First-principles data

K2TaNbO6 (Fm-3m, no. 225), at 2.5 GPa by AM05 -> calculated band gap 1.73 eV [experiment: KTa0.5Nb0.5O3 (alloy) at ambient pressure: band gap = 3.6 eV]